compound; space group; system; method; remark; result
clean Mo(110) surface; -; C atom (bonded to H, 2 C and Pt, and to Mo of the surface) of intact adsorbed Pt(MeCp)Me3, at a coverage of 0.89/nm²; r²SCAN+rVV10; partly dissociated, with a bond stretched by over 18%; "bond length C-H 1.11 Å; shortest bond length C-C 1.50 Å; longest bond length C-C 1.52 Å; bond length C-Pt 2.29 Å; bond length C-Mo (to the surface) 2.30 Å; height above the adsorbate-free surface's top heavy atom 2.3 Å"
N on O's site with added H near the interface of amorphous Al2O3 on β-Ga2O3(-201); -; interface 1, 5.9 Å deep in β-Ga₂O₃; HISS; "one site in one model; its depth differs with its charge; not checked against measurements"; passivation reaction energy (negative if exothermic) exchanging atoms with H2 molecules (Fermi level at mid-gap of β-Ga2O3) -1.72 eV
the gas-phase ligand exchange Rh(hfac)(CO)2 + SiH3N(CH3)2 → Rh(N(CH3)2)(CO)2 + SiH3OC(CF3)(CHC(CF3)(O)); -; hfac: hexafluoroacetylacetonate; r²SCAN-D4//ωB97X-D3(BJ); not checked against measurements; reaction enthalpy at 298 K 136.8 kJ/mol
formation of cyclo[CCH₂CH₂CHCHCH₂CHCH]* and H* from cyclo[CCH₂CH₂CHCHCH₂CH₂CH]* on the Rh(100) facet; -; -; optB88-vdW//rev-vdW-DF2; not checked against measurements; reaction energy (each species adsorbed separately) -0.52 eV
the aqueous cleavage of the Al-As bond of AlCl2(H2O)-AsH2 (a cluster model of AlAs) by H3PO4; -; 3 further explicit waters, etchant at 1 mol/L, a second alternative to the lowest path found, a path on which the metal first binds the new group; LC-ωPBE-D3(BJ)/SMD//B3LYP-D4; "this method missed its lab check; the metal has fewer neighbors than in many solids, so may react far more easily than its film; the metal may hold too few waters; ωB97M-V's barriers on metals are below measured ones"; Gibbs energy barrier at 25 °C (largest rise from the reactants or any minimum reached first) 21.4 kJ/mol
alpha-quartz GeO₂; P3₁21; fluorine-on-oxygen substitution, spin-polarized, total moment 1 μB at charge state 0 and 0 μB at charge state -1, not the lowest-energy structure but a metastable one at charge state 0; r2SCAN; "one charge is never the lowest (negative U); it has rearranged away from the named sites; the carrier moves to other atoms on the way, and a lower barrier may exist; one vibration describes it poorly; such barriers missed their lab check, and real ones can be far lower"; classical capture barrier from the configuration-coordinate curves (hole capture at charge -1) 0.32 eV
cubic Cu; Fm3̄m; brittle cleavage along a (111) sheet of Al solutes occupying Cu lattice sites, 1 Al per 3 primitive in-plane unit cells (planar density 6.03 × 10¹⁴ cm⁻²), electrically neutral cell, fracture plane between layers initially 2.06 Å apart; r2SCAN; -; rigid separation energy (rigidly separated, far apart) 2.911 J/m²
amorphous In-Ga-Zn oxide (In:Ga:Zn = 1:1:2); -; "O atom (of a hydroxyl; neighbours Zn at 2.01 Å (which has 4 O), Zn at 2.02 Å (4 O), Zn at 2.03 Å (3 O); H at 0.987 Å; 0.99 Å from the defect) at interstitial H (charge -1; as a hydroxyl; nearest metals Zn at 2.4 Å, Zn at 2.4 Å, Zn at 2.5 Å, Zn at 2.8 Å and In at 2.9 Å)"; r²SCAN ΔSCF; "a learned potential made the glass; it may ionize in a larger cell; metals trap two of the electrons, and in HSE06 such forms are almost never as stable as charge +1; includes a lasting rearrangement of the glass; without the cell's charged background, about 0.2 eV higher per unit of positive charge"; core-level O 1s binding-energy shift (relative to its element's mean in the defect-free film) 1.61 eV
trigonal Ni₂Al₃; P3̄m1; vacancy-assisted hafnium migration, Al-site substitutional–vacancy pair, vacancy also on the Al site; r2SCAN; "not checked against measurements; an upper bound; activation energies built on it missed their lab check"; "migration barrier (within the (001) plane) 1.32 eV; upper bound on the migration barrier (in all three dimensions) 1.63 eV; top of the highest hop in which the guest moves (above the lowest guest-vacancy pair) 0.53 eV"
trigonal Ta₂N; P3̄1m; zinc-on-tantalum substitution; r2SCAN; not checked against measurements; solution energy (against bulk Zn and bulk Ta) 2.30 eV
a Si vacancy with added 4 H near the interface of HfO2 on Si(001); -; 3.1 Å into the Si from interface 1, the upper (001) face of Si against HfO2; r2SCAN; "one site in one model; shallow levels aren't counted; its depth differs with its charge"; "stable charge with the Fermi level at the VBM of Si 2 e; stable charge with the Fermi level at the CBM of Si 0.00 e"
hydroxylated anatase TiO2(001), with 4.7 terminal OH per nm²; -; "surface Ti atom (bonded to 5 O, and to F of the adsorbate; 1.3 Å below the adsorbate-free surface's top heavy atom; one of 2 alike) beside reacted F2 (split into 2 × F (on Ti)), coverage 0.78 per nm²"; HSE06 ΔSCF on r²SCAN+rVV10 geometries; "its lab check passed, but had no case like this; the real surface's full reconstruction is left out; its calibration, in a metal, may not carry over; other products may be lower; less sure for a transition metal in a compound"; core-level Ti 2p3/2 binding energy (from the vacuum level of the adsorbate-free surface, calibrated to one measured line) 463.81 eV
Al(N(CH₃)₂)Br₂(ads) → AlBr₂(ads) + N(CH₃)₂(ads) on D0₂₃ ZrAl₃(110) (Al-terminated); -; -; RPBE//rev-vdW-DF2; this method puts whole depositions too far uphill; reaction energy (each species adsorbed separately) -0.16 eV
HfZrO4; Pc; F on O's site next to La on Zr's site, polar orthorhombic phase, Hf and Zr in alternate (001) planes, charge -1, spin 1/2, on the O site with 1 Hf and 2 Zr at a mean 2.11 Å, about C1 symmetry, nucleus: La with 7 O at 2.21 to 2.91 Å and 1 F at 2.45 Å, part of the defect, 4.02 Å from the atom with the most spin; HSE06; this charge is never the stable one; net spin on the atom (in its Voronoi cell) 0.001 electrons
diffusion of the interstitial N along the coincidence interface of Al3Sc(111) with N-terminated TiN(111); -; lattices matched 1:4 by surface cells, in-plane rotation 0°, TiN lattice strained to fit by -3.4% and -3.4%; r2SCAN; "this method missed its lab check; an idealized interface"; segregation energy from the same defect in bulk Al3Sc (negative if bound) -0.22 eV
Ta2C; P-3m1; Os migration by the interstitial mechanism; r2SCAN; "not checked against measurements; a lower, disordered structure isn't counted"; "migration barrier (within the (001) plane) 2.52 eV; migration barrier (in all three dimensions) 3.04 eV; solution energy at the highest saddle (against bulk Os) 9.86 eV"
sphalerite-type CdTe; -; antimony-on-cadmium substitution, spin state with total moment 1 μB for defect charge +2 and 0 μB for defect charge +1; HSE06; such values missed their lab check; "relaxation energy (charge +2, from the geometry of charge +1) 0.21 eV; Huang Rhys factor (charge +2, from the geometry of charge +1) 15; effective phonon energy (charge +2, along the +2/+1 configuration coordinate) 12 meV; relaxation energy (charge +1, from the geometry of charge +2) 0.24 eV; Huang Rhys factor (charge +1, from the geometry of charge +2) 17; effective phonon energy (charge +1, along the +2/+1 configuration coordinate) 13 meV"
2H-WS₂; -; vacancy on the tungsten sublattice, spin state with total moment 0 μB for defect charge 0 and 1 μB for defect charge -1; HISS; such values missed their lab check; "relaxation energy (charge 0, from the geometry of charge -1) 0.09 eV; Huang Rhys factor (charge 0, from the geometry of charge -1) 5.0; effective phonon energy (charge 0, along the 0/-1 configuration coordinate) 18 meV; relaxation energy (charge -1, from the geometry of charge 0) 0.08 eV; Huang Rhys factor (charge -1, from the geometry of charge 0) 4.6; effective phonon energy (charge -1, along the 0/-1 configuration coordinate) 18 meV"
hexagonal TiB₂; P6/mmm; rhenium in an interstitial position; r2SCAN; "not checked against measurements; may not be converged with the cell's size; it pushes an atom of B off its site"; solution energy (against bulk Re) 12.99 eV
clean Ir(111) surface; -; band of the antisymmetric C-H stretch of CH3 bonded to Si (6 modes per cell) at the reacting site after the step SiHMe3 → SiMe3* + H*, lateral cell size 1.0 nm²; rev-vdW-DF2; "such values missed their lab check in r2SCAN+rVV10; the product may have lower forms"; harmonic wavenumber (intensity-weighted mean) 2980 cm-1
hexagonal SiC; P6₃mc; substitutional P on the Si site at the Si-core 90° Shockley partial in the basal plane, 4H polytype, Burgers vector 1/3⟨1-100⟩, line along ⟨11-20⟩, glide plane (0001), core structure: glide set, with the single-period reconstruction, one defect per 12.3 Å of line; HSE06 on r²SCAN geometries; the same calculation in r2SCAN missed its lab check in Si; binding energy to the dislocation (positive if they attract, charge +1) 0.55 eV
monoclinic ZrO₂; -; palladium-on-zirconium substitution, charge +1, spin 1/2, about C1 symmetry, nucleus: Zr with 7 O at 2.04 to 2.30 Å, 4.78 Å from the atom with the most spin; HSE06; "hardly checked against measurements for such a metal; a lower, rearranged state exists; the isotropic part is numerically unsure by about 3 MHz; the isotropic part lacks core polarization"; "principal ⁹¹Zr hyperfine value (smallest in size) 0.02 MHz; principal ⁹¹Zr hyperfine value (middle in size) -0.03 MHz; principal ⁹¹Zr hyperfine value (largest in size) -1.66 MHz"
capacitor at V = 0 (film: wurtzite Al₀.₆₇Sc₀.₃₃N (0001), both electrodes: TiN (111) with Ti termination); -; 8 cation planes thick, ordered alloy with zigzag chains of the rarer cation, rock-salt TiN strained to fit the film, abrupt single-domain model, polarized from bottom to top, with one added H atom in the layer of cation plane 3 from the bottom, one per 55 Å², neutral cell; r²SCAN+rVV10; "not checked against measurements; the electrode is strained by up to 5.6%"; "distance from the added H to the nearest Sc (after relaxation) 2.61 Å; distance from the added H to the nearest N (after relaxation) 1.03 Å; distance from the added H to the nearest Al (after relaxation) 2.05 Å"
OH-terminated α-cristobalite SiO₂(101) with 4.9 single Si-OH groups per nm²; -; "band of the Si-O stretch of OH bonded to Si (mixed with the motion of the slab's own bonds; the higher in wavenumber of 2 such; 2 modes per cell) at the reacting site before the step O-HfCl3* + MeNH2 → O-HfCl2(NHMe)* + HCl (earlier: HfCl4 binds at O-H and loses Cl as HCl), lateral cell size 1.6 nm²"; r²SCAN+rVV10; not checked against measurements; infrared intensity (per cell, field normal to the surface) 18 km/mol
diffusion of the interstitial O along the coincidence interface of Si-terminated CoSi2(111) with Si-terminated 3C-SiC(111); -; lattices matched 9:13 by surface cells, in-plane rotation 13.9°, SiC lattice strained to fit by 1.5% and 1.5%; PBEsol; "the same calculation in r2SCAN missed its lab check; an idealized interface; some host atoms leave their sites in the lowest form"; "migration barrier (along [-101]) 2.25 eV; migration barrier (along [1-21]) 2.25 eV; migration barrier in the easiest direction minus the bulk's 1.36 eV; migration barrier in the easiest direction minus the bulk's, plus the segregation energy -0.48 eV"
O vacancy with 2 N in place of 2 O beside it near the interface of amorphous HfO₂ on amorphous In₂O₃; -; distance from interface 1 into the amorphous HfO₂: 1.0 Å; HSE06; "one site in one model; a lower structure may be missing; involves a charge at which two N have bonded as N2 or its anion; the defect moves or rebonds away from this site; an unsure charge correction; its depth differs with its charge; not checked against measurements"; passivation reaction energy (negative if exothermic) exchanging atoms with N2 molecules and O2 molecules (Fermi level at mid-gap of amorphous In2O3) 0.91 eV
monolayer H-MoTe2 on a polar monolayer of α-In2Se3; -; 2×2 on √3×√3 cells, rotated by 30°, the polar layer strained to fit, as the polar layer's dipole switches from away from H-MoTe2 to toward it; optB86b-vdW; "not checked against measurements; rough, as the gap is nearly or fully closed"; change in the electrostatic potential step (vacuum above minus below) 1.891 V
amorphous InGaZnO4 of low density (4.75 g/cm³); -; "In atom (bonded to 4 O; 3.74 Å from the defect) at two interstitial H from a split H2 (charge 0; as one H on metal and a hydroxyl; the metals nearest to either H are Zn at 1.9 Å, In at 1.9 Å, Ga at 2.4 Å, In at 2.5 Å and Zn at 3.2 Å)"; HSE06 on r²SCAN geometries; "such values missed their lab check, which had only other elements; a learned potential made the glass"; quadrupole coupling C_Q of ¹¹⁵In 363 MHz
N₂ interstitial in amorphous Ga-Zn oxide with a cation ratio of Ga:Zn = 5:1; -; -; HSE06 (relaxed in HSE06); "a learned potential made the glass; not checked against measurements; a lower hop is often missed; one hop doesn't show how mobile it is"; standard deviation over sites beside voids of the lowest single-hop barrier (charge 0, N2 moves to another place) 0.87 eV
(0001)-oriented hexagonal La₂O₃ with a hydroxylated surface carrying 10.0 OH sites per nm²; -; "O atom (in C2H3O2; bonded to C, and to La of the surface; accepting an H bond from O; one of 2 alike) of reacted acetic acid (split into C2H3O2 (on La) and H (on O)), at a coverage of 0.83/nm²"; r²SCAN on r²SCAN+rVV10 geometries; "one of several forms of this termination; the surface is metastable, as it has a lower form; other products may be lower; a little less sure, as it converged slowly"; "Bader charge of O (with the core hole, counting its charge) -0.74 e; adsorbate's gain of Bader electrons with the core hole (which overstates the charge transfer) 0.15"
thermal ALD of Mo5Si3 on Si-terminated Mo5Si3(110) from MoCl4, then SiH4; -; doses: 10 Pa for 2 s then 100 Pa for 10 s, with 5 s purges; a mean-field microkinetic model on rev-vdW-DF2 (worse than guessing on published processes); "this model missed its lab check; some by-products' volatility is assumed; self-limited growth, off the film's composition; the outcome rests on a by-product's vapour pressure, which is very unsure"; "net Mo growth per cycle (400 °C) 6.0 atoms/nm²; net Si growth per cycle (400 °C) 12 atoms/nm²"
amorphous GeSe2; -; one CH4 molecule; transition-state theory on r²SCAN+rVV10; "not checked against measurements; a learned potential made the glass; uncertain by an order of magnitude or more; a real film may be far more permeable; in some cells the gas only turns or shifts at the saddle, or the barrier is only a lower bound for its path, or a lower path may be missing"; "log10 of the permeability in mol/(m s Pa) (dilute gas, 25 °C, median over 5 cells) -30.0; log10 of the permeability in mol/(m s Pa) (dilute gas, 200 °C, median over 5 cells) -24.3; log10 of the permeability in mol/(m s Pa) (dilute gas, 400 °C, median over 5 cells) -21.4"